Calculated properties

At the DFT (r2SCAN) level, Cl substituting for Se in KAcSeTe (R3m) (1 in 7) shows a calculated widest gap near the Fermi level of 2.371 eV and a calculated gap between filled and empty levels of 0.000 eV.

At the DFT (LDA) level, a (001)-oriented surface of LaBi2Sb2 (Cmcm) (film thickness 9.5 Å) (remark: doubtful) shows a density of states within about 0.2 eV of the Fermi level of 0.358 states/eV per atom.

According to DFT (PBEsol), a lithium dopant on a magnesium site in antiperovskite MgCo3C (Pm-3m) (1-in-8 replacement) has a density of states within about 0.4 eV of the Fermi level of 0.959 states/eV per atom, a spin polarisation near the Fermi level of -29.51 % and a largest spin moment on one atom of 0.430 μB.

At the DFT (r2SCAN) level, a neutral calcium vacancy in B2 CaPd (simulation box of 32 atoms) shows a mean outward shift of the defect site's first shell of neighbours of 0.123 Å and a largest shift of a host atom of 0.214 Å.

According to DFT (r2SCAN), a lead dopant on an indium site (12-fold site) in Ca3In4Ge2 (P31m) (1-in-12 replacement) has a substitution energy of 0.40 eV.

At the WC level, Ba6HfO8 (Fm-3m) (remark: doubtful: it includes the strain energy of another functional's geometry) shows a formation energy of -2.96 eV/atom.

According to HSEsol, a (100) surface slab of LaAg4Al2 (~10 Å thick, indexed on the ordered crystal's axes, outermost Ag replaced by Au) (remark: doubtful) has a density of states within about 0.2 eV of the Fermi level of 0.399 states/eV per atom.

At the r2SCAN+D4 level, a neutral sulfur vacancy (site 2 of 2) in Zn7S4Se3 (R3) (28-atom supercell, elemental reference states) shows a formation energy of 4.23 eV.

According to r2SCAN+rVV10, a (010)-oriented surface of SrMgH4 (Cmc21) (film thickness 13.3 Å) has an ionization energy of 5.14 eV.

According to DFT (PBEsol), an iron dopant on a platinum site in HfIrPtNi (Pmmm) (1-in-8 replacement) has a substitution energy of 1.39 eV.

At the DFT (PBEsol) level, a neutral carbon vacancy (site 1 of 3) in Ti5Nb3C4 (Cm) (24-atom supercell, elemental reference states) shows a formation energy of 2.69 eV.

According to DFT (r2SCAN), Ca2Fe3RuSi2P2 (C2) has a formation energy of -0.61 eV/atom.

At the rVV10 level, In2S3 (Pbam) shows a hole mass (harmonic mean over directions) of 0.771 m_e.

According to PET-OMAD-S (machine-learned potential), Ga6Al4As3NP6 (C2) has a bulk modulus of 81 GPa.

At the N12 level, Cs4Cu2SbBi (Amm2) (remark: doubtful: it includes the strain energy of another functional's geometry) shows a formation energy of -0.14 eV/atom.

According to DFT (PBEsol), a neutral Pt vacancy (next to 2 Hf, 8 Pt and 2 Sc) in ScHfPt6 (P4/mmm) (32-atom cell, from the pure elements) has a formation energy of 2.31 eV.